First-principles data

Calculations on the band of the up-and-down vibration of H bonded to three Rh (one mode per cell) at the reacting site after the step N2H4 → NHNH2* + H* (N2H4 dissociates at a bond to H) on bare (111)-oriented Rh (1.0 nm² cell) with rev-vdW-DF2 (remark: such values missed their lab check in r2SCAN+rVV10; the product may have lower forms) yield a harmonic frequency ω of 1097 cm-1.
Calculations on the transition state for N diffusion into Pt(111) (the most weakly bound atom of an adsorbed layer of 10.6 N atoms/nm² (5 per cell), with the others left on the surface, between its most stable site on the surface and that up to 2.15 Å deep) with rev-vdW-DF2 yield a signed vertical distance of N above the clean slab's top atoms of 0.06 Å, a distance from the nitrogen atom to its nearest platinum neighbor of 1.91 Å, a distance d_N–N to the nearest neighbouring N of the overlayer of 2.64 Å and a Bader effective charge of N of -0.63 e.
With r2SCAN+rVV10//rev-vdW-DF2, we obtain for SiCl$_4$* dissociation to SiCl$_3$* + Cl* on the (100) face of Ni-terminated δ-Ni$_2$Si, axes chosen so that b < a < c, carrying 7.6 O per nm² (1.05 nm² cell) (remark: the same calculation in rev-vdW-DF2 missed its lab check on clean surfaces' barriers; the surface itself rearranges; the layer rearranges into a lower form than its reference; the layer has a lower arrangement that the search missed; counts from the reactant's rearranged layer; may include a further rebuilding of the surface) a forward activation barrier from the adsorbed reactant of 0.74 eV.
With HSE06-D3//r2SCAN+rVV10, we obtain for RuO4 adsorbed on bare MgO(100) (coverage 0.71 per nm², intact) (remark: not checked against measurements; the gap nearly closes, so it's sensitive to the cell and method) an energy of adsorption, negative when adsorption is favorable of -0.82 eV.
With RPBE//rev-vdW-DF2, we obtain for the reaction WOCl4* → WCl4* + O* on Si-terminated tetragonal WSi2(112) precovered with 4.8 CH3 per nm² (1.24 nm² cell) a transition-state energy referenced to the vapor-phase reactant of 2.31 eV.
With r2SCAN+rVV10, we obtain for the band of the rock of NH2 bonded to Si (the lower in wavenumber of 2 such; one mode per cell) at the reacting site after the step N-H* + Hf(NMe2)4 → N-Hf(NMe2)3* + HNMe2 on β-Si3N4(10-10) with 4.5 NH2 and 4.5 NH per nm² (1.3 nm² cell) (remark: such values missed their lab check in r2SCAN+rVV10; the product may have lower forms) a harmonic frequency ω of 853 cm-1 and a harmonic frequency with H replaced by D of 697 cm-1.
With HSE06, we obtain for the F-for-O substitution in amorphous In-Zn oxide with 1 In to every 2 Zn (at an O site originally bonded to Zn at 1.95 Å, In at 2.15 Å, In at 2.23 Å, Zn at 2.46 Å, In at 2.48 Å) (remark: a learned potential made the glass; not checked against measurements; one site in one model) a reaction energy for filling the oxygen vacancy with ½F$_2$ (charge state 0 → +1, Fermi level at the CBM, negative if favorable) of -5.43 eV and a reaction energy for filling the oxygen vacancy with ½F$_2$ (charge state +2 → +1, Fermi level at the CBM, negative if favorable) of -3.71 eV.
With r2SCAN, we obtain for Tc on the Ge site in rutile GeO$_2$ (P4$_2$/mnm) (net spin 2 μB at charge +1 and 3 μB at charge 0) a configuration coordinate displacement ΔQ for the +1/0 transition of 0.83 amu^½ Å and a largest atomic displacement between the +1 and 0 charge states of 0.06 Å.
Calculations on N on O's site next to interstitial Cu in alpha-Al2O3 (R-3c) (charge +3, spin 3/2, about C1 symmetry, nucleus: O with 4 Al at 1.90 to 2.13 Å and 1 Cu at 1.92 Å, 2.74 Å from the atom with the most spin, mean of 2 alike) with r2SCAN on HSE06 geometries yield a net spin within the atom's Voronoi cell of 0.154 electrons.
With r2SCAN, we obtain for an O atom (bonded to 2 In and 1 Ga; 3.93 Å from the defect) at interstitial H (charge -1; as H on metal; nearest metals In at 1.8 Å, In at 2.0 Å, Zn at 2.5 Å, Zn at 2.7 Å and In at 2.9 Å) in amorphous InGaZnO_x (In/Ga/Zn molar ratio 5/1/3) (remark: such values missed their lab check; a learned potential made the glass; usually not the lowest form at this charge) a ¹⁷O C_Q of 3.90 MHz and an EFG asymmetry parameter η of 0.28.
Calculations on an O atom (in Cl2MoO; bonded to Mo, and to Si and Co of the surface) of reacted MoOCl4 (split into Cl2MoO (on Co and Si), Cl (on Si) and Cl (on Co and Si)) on adsorbate-free CoSi$_2$(111) cut to expose an intact Si-Co-Si sandwich layer (coverage 0.91 per nm²) with RPBE ΔSCF on r2SCAN+rVV10 geometries (remark: not checked against measurements; other products may be lower) yield a ΔBE(O 1s) vs. O bonded to Mo in MoOCl$_4$(g) (adsorbate-free surface work function Φ added) of -3.33 eV.
Calculations on the C–Sc complex ($\mathrm{C_{Si}}$–$\mathrm{Sc_{Si}}$) in 4H-SiC (P6$_3$mc) (4H polytype, charge -1, on the Si site with 4 C at 1.88 to 1.89 Å, atom: C with 4 C at 1.60 to 1.71 Å, part of the defect) with r2SCAN yield a net Bader charge on C in the ground state of 0.09 e.
Calculations on a hydroxyl's O at interstitial H (charge +1) in amorphous Ga-Zn-O with Ga:Zn = 2:1 with LAK with a full core hole on r2SCAN geometries (remark: such values missed their lab check; a learned potential made the glass; some sites include a lasting rearrangement of the glass) yield an O K-edge NEXAFS centroid shift scatter (1σ, N = 32 sites) of 0.25 eV, a per-atom defect-induced shift of the O K-edge centroid, averaged over the 12 O sites coordinated by 2 Ga of 1.00 eV, an O K-edge XAS center-of-mass shift vs. the same atom with no defect (avg. of the 10 sites with 1 O–Ga and 1 O–Zn bonds) of 0.89 eV and an O K-edge XAS center-of-mass shift vs. the same atom with no defect (avg. of the 8 sites with 1 O–Ga and 2 O–Zn bonds) of 0.75 eV.
Calculations on a neutral Sb atom on N's site in clean (10$\bar{1}$0) surface of GaN (1.32 nm² cell) with r2SCAN+rVV10 (remark: includes a rearrangement of the surface) yield a d$_{mean}$ of the Sb–host bonds, Sb in the 2nd atomic layer of 2.60 Å and an avg. Sb-host bond length (Sb in atomic layer 3) of 2.56 Å.
With PBEsol, we obtain for m-phase ZrO$_2$ (P21/c) containing yttrium at 6.25% and molybdenum at 3.12% of all cations (stress-free, one quasi-random Zr29Y2MoO64 cell) (remark: not checked against measurements) an energy difference from the polar Pca2_1 phase, E − E(Pca2_1) of -44.6 meV per formula unit.
Calculations on an O atom (bonded to 3 Ga at 1.82 to 1.99 Å) in amorphous form of Ga$_2$O$_3$ (defect-free, quenched sample 5) with r2SCAN (remark: such values missed their lab check; a learned potential made the glass) yield a ¹⁷O C_Q of 5.34 MHz and an EFG asymmetry parameter η of 0.38.
With RPBE//r2SCAN+rVV10, we obtain for the reaction O-ZnEt* + H2O2 → O-Zn(OEt)* + H2O (oxidant's insertion; following O-H* + ZnEt2 → O-ZnEt* + C2H6; the grafted Zn is bonded to one O and one OH of the surface) on hydroxylated ZnO (wurtzite) (0001), 5.6 bridging OH/nm^2 (1.08 nm² cell) (remark: not checked against measurements; a higher saddle may lie on the way; other bonds change too; the polar slab has an unscreened field; the saddle covers only a later part of the step) an energy barrier measured from the start of the path of 3.09 eV and a ΔE‡ measured from the infinitely separated reactants of -0.99 eV.
With r2SCAN, we obtain for an In atom (bonded to 6 O; 3.16 Å from the defect) at an O vacancy (charge +2; the missing O was bonded to 2 In and 1 Ga; nearest metals In at 1.9 Å, In at 2.3 Å, Ga at 2.6 Å, Ga at 3.1 Å and In at 3.2 Å) in amorphous In-Ga-O with In:Ga = 1:1 (remark: not checked against measurements; a learned potential made the glass; without the cell's charged background, about 0.2 eV higher per unit of positive charge; with the core hole its sign may differ) an initial-state In 1s binding energy relative to the average for indium in the defect-free film of -0.56 eV and a ΔE$_B$(In 1s, initial state) with respect to the same site in the defect-free cell of -0.03 eV.
With LDA, we obtain for parallel-stacked bilayer H-WTe$_2$ sliding from AbA BcB to AbA CaC (sites lettered from the bottom, anions in capitals) (remark: not checked against measurements; the LDA lacks long-range dispersion) a binding energy per area between adjacent layers of 13.40 meV/Å^2.
With PBEsol ΔSCF on r2SCAN+rVV10 geometries, we obtain for a surface Hf atom (bonded to 4 O, and to O of the adsorbate; 0.9 Å below the adsorbate-free surface's top heavy atom) beside reacted Si(OEt)4 (split into C6H15O3Si (on Hf and O) and C2H5O (on Hf)) on bare (001) surface of monoclinic HfO$_2$ (coverage 0.95 per nm²) (remark: its lab check passed, but had no case like this; the surface is metastable, as it has a lower form; its calibration, in a metal, may not carry over; other products may be lower; less sure for a transition metal in a compound) a BE(Hf 4f7/2) relative to E$_{vac}$ of the surface prior to adsorption (single-line experimental calibration) of 21.97 eV.
Calculations on a shorted capacitor of monoclinic (P21/c) HfO2 (001) between O-ended IrO2(100) electrodes (8 cation planes thick, clamped to the polar phase's lattice, twofold axis a along the polar phase's long axis, rutile IrO2 strained to fit the film, abrupt single-domain model) with r2SCAN+rVV10 (remark: not checked against measurements; the electrode is strained by up to 5.1%; an electrode reconstructed; the reference film became distorted at an interface) yield an E(capacitor) − E(same capacitor, polar film) of 0 meV per formula unit and an interfacial and field component of the energy relative to the capacitor with a polar film of 0.39 J m-2.
With r2SCAN, we obtain for a Ga atom (neighbours O at 1.81, 1.82, 1.89 and 1.90 Å; nearest metal In at 2.85 Å; 6.15 Å from the defect) at an O vacancy holding one H (charge 0; as H on metal; the missing O was bonded to 3 Ga; nearest metals Ga at 1.8 Å, Ga at 2.1 Å, Ga at 2.3 Å, Zn at 2.8 Å and Ga at 3.1 Å) in amorphous InGaZnO_x (In/Ga/Zn molar ratio 1/4/1) (remark: a learned potential made the glass; this form is never the stable one in HSE06) a local s spin magnetization inside the PAW sphere of 0.008 electrons, a p-orbital spin population in the atom's PAW sphere of 0.006 electrons and a d spin density integrated over the atom's PAW sphere of 0.000 electrons.
With r2SCAN, we obtain for MgZnO2 (Pmc21) with Nb on 3.12% of the Mg sites (6.6×10²⁰ cm⁻³) (ordered alloy, periodic array of neutral dopants, at the undoped r2SCAN lattice, no spin-orbit coupling) (remark: not checked against measurements) an electron Fermi energy referenced to the conduction band edge of 0.745 eV.
Calculations on Tc on the Zr site in monoclinic ZrO$_2$ (charge -1, spin 1, about C1 symmetry, nucleus: O with 1 Tc at 2.00 Å and 2 Zr at 2.06 to 2.10 Å, 2.0 Å from the atom with the most spin) with DD-PBE0 on HSE06 geometries yield an a$_{iso}$(¹⁷O) of -1.20 MHz, an anisotropic ¹⁷O hyperfine coupling constant b (A∥ = a + 2b) of -3.22 MHz, a nuclear quadrupole coupling constant of ¹⁷O of -2.33 MHz and a net spin within the atom's Voronoi cell of 0.069 electrons.